Simulation summary

When the (100) surface of FrCuO [Cmcm] (6.1 Å film) is calculated with HISS+SOC, the computed bandgap is 1.9 eV.
When In3Al2GaAs3Sb3 [P31m] is calculated with HSE06, the directionally averaged hole effective mass (harmonic mean) is 0.143 m₀ and the ΔE_mix vs. P3m1 InGaAsSb and P3m1 InAlAsSb is 0.801 meV atom⁻¹.
When a neutral Xe interstitial in RaMnTeO6 [P312] (27-atom cell) is calculated with r2SCAN, the largest displacement of a host atom is 0.411 Å.
When the (010) facet of NbV2C [Cmcm] (13.2 Å thick film) is calculated with r2SCAN+D3(BJ)-ATM, the computed bandgap is 0.0 eV.
When the (100) surface of V5Ru2 [C2/m] (9.3 Å film) is calculated with rVV10, the electronic DOS in a window of about ±0.2 eV centered on the Fermi energy is 1.112 states/eV per atom.
When Cu2HgSiSTe3 [Cm] is calculated with LDA, the computed energy of the lowest unoccupied state relative to the highest occupied state is 0.025 eV.
When a slab model of the (100) surface of RuRh8 (~8 Å thick ({110} of the parent cubic lattice), outermost Rh replaced by Au) is calculated with PBEsol, the computed bandgap is 0.0 eV.
When the (010) facet of Mg2La3Pt2AuIn [Amm2] (6.6 Å thick film) is calculated with HISS, the computed bandgap is 0.0 eV.
We ran r2SCAN on P substituting for Si (site 3 of 8) in GeSi7 [P-4m2] (3.57% P) and found that its cell parameter a is 3.857 Å, its c-axis lattice parameter is 21.82 Å, its mean distance between the dopant and its 4 nearest neighbours is 2.344 Å and its volumetric strain based on volume per atom is -0.794 %.
When Cd5CuZnSTe6 [P1] (well-separated dopants) is calculated with PBEsol, the pair interaction energy (negative = attractive) is -0.139 eV.
When CrCuAl2 [P4/mmm] is calculated with PBEsol+DMFT, the maximum long-time d-shell magnetic moment in the paramagnetic phase is 1.781 μ_B and the maximum instantaneous local moment of a d shell is 2.566 μ_B.
We ran SOGGA on Mo2Cr [P-3m1] and found that its electronic DOS in a window of about ±0.2 eV centered on the Fermi energy is 0.705 states/eV per atom and its Fermi velocity averaged over the Fermi surface is 5.935 10⁵ m/s.
When Ca2Ir2InSn3 [Cm] is calculated with r2SCAN, the cell parameter a is 10.79 Å, the b-axis length is 4.362 Å and the c-axis lattice parameter is 7.574 Å.
When ZrUS2Se2 [Pmn21] is calculated with PBEsol, the total magnetic moment per atom is 0.3 μ_B/atom.
We ran r2SCAN on the (110) facet of NaCoF3 [Cmcm] (8.5 Å thick film) and found that its total magnetic moment per atom is 0.6 μ_B/atom.
When a 2D slab of MnS2O6F2 [P-3] (2-layer) is calculated with HISS, the directionally averaged hole effective mass (harmonic mean) is 2.597 m₀ and the largest atomic spin magnetic moment is 4.498 μ_B.
We ran r2SCAN+rVV10+SOC on Zn on the In site (ZnIn) (next to 2 As and 2 Sb) in In3GaAs3Sb [Pm] (1/12 substitution) (remark: doubtful: it includes the strain energy of another functional's geometry) and found that its energy of substitution is 0.3 eV.
When a neutral Sn vacancy (VSn) (next to 3 Se) in Sn2SSe [R3m] (28-atom host supercell) is calculated with r2SCAN+rVV10, the mean radial shift ⟨Δr⟩ of the defect's first neighbours (negative if inward) is 0.145 Å and the largest displacement of a host atom is 1.609 Å.
When the (100) surface of YRh3P [I4mm] (5.9 Å film) is calculated with SG4, the electronic DOS in a window of about ±0.2 eV centered on the Fermi energy is 0.666 states/eV per atom.
When the (001) facet of CoCrP2 [P2_1/m] (11.6 Å thick film) is calculated with LDA, the electronic DOS in a window of about ±0.2 eV centered on the Fermi energy is 0.849 states/eV per atom.
When Cs2TiBr5I [I4mm] is calculated with PBEsol, the C13 is 8.26 GPa, the C33 is 15.79 GPa, the C44 is 7.70 GPa, the Poisson's ratio from the Hill-averaged bulk and shear moduli is 0.271, the polycrystalline longitudinal elastic wave velocity v_l is 2.066 km/s and the speed of sound (shear waves, polycrystal) is 1.158 km/s.
We ran PBEsol on NbVB [I4/mmm] and found that its electronic DOS in a window of about ±0.4 eV centered on the Fermi energy is 0.459 states/eV per atom.
When KTl2F7 [Cmmm] is calculated with PET-MAD-S 1.6 (machine-learned potential), the cell volume per atom is 16 Å³/atom.
We ran SCAN on the (10-10) surface of CsH [P63/mmc] (14.9 Å film) (remark: doubtful: it includes the strain energy of another functional's geometry) and found that its E_surf is 0.2 J m-2.
When the (11-20) facet of Hf2CSb [R-3m] (6.8 Å thick film) is calculated with SOGGA (remark: doubtful: it includes the strain energy of another functional's geometry), the E_surf is 2.1 J m-2.
We ran HSE06 on the (100) facet of KLiMgO2 [C2/m] (9.3 Å thick film) and found that its E_vac − E_VBM is 5.3 eV.
When a neutral Ir vacancy in LaIr2GeSi [I4mm] (25-atom cell, from the pure elements) is calculated with PBEsol, the formation energy E_f is 1.8 eV.
When the (10-10) facet of LaY2In6 [P6/mmm] (7.4 Å thick film) is calculated with r2SCAN (remark: doubtful), the electronic DOS in a window of about ±0.2 eV centered on the Fermi energy is 0.644 states/eV per atom.
We ran r2SCAN on Cl substituting for O in Cu3BiO4 [Pm-3n] (1 in 16) and found that its energy of substitution is 1.7 eV.
We ran HSE12s on a neutral H interstitial in Pd2CuSn [Pmmm] (32-atom cell) and found that its electronic DOS in a window of about ±0.4 eV centered on the Fermi energy is 0.354 states/eV per atom.
We ran LAK on ZrRhGa [Amm2] and found that its electronic DOS in a window of about ±0.4 eV centered on the Fermi energy is 0.606 states/eV per atom.
When a neutral Ag vacancy (VAg) (next to 2 Ag and 10 Pt) in Pt13Ag3 [Amm2] (supercell size: 32 atoms, chemical potential limit: Pt-rich) is calculated with HSE06 (remark: doubtful: it includes the strain energy of another functional's geometry), the formation energy E_f is 0.9 eV.